## orthorhombic Hf1 Ta5 W6 (001) in Immm, 20.5 Å slab
HISS results
calculated band gap: 0.00 eV

## Ag3In in I4/mmm
DFT-r2SCAN results
density of states within about 0.2 eV of the Fermi level: 0.307 states/eV per atom
mean Fermi velocity: 12.09 10⁵ m/s

## tetragonal Bi3 K1 Mg4 in P4/mmm, neutral Bi vacancy (4-fold site), 32 atoms per supercell
DD-r2SCANH results
net spin moment of the cell: 1 μB
largest spin moment on one atom: 0.018 μB

## monoclinic Al2 Co1 Cu7 in Pm
DFT-PBEsol results
formation energy: 0.00 eV/atom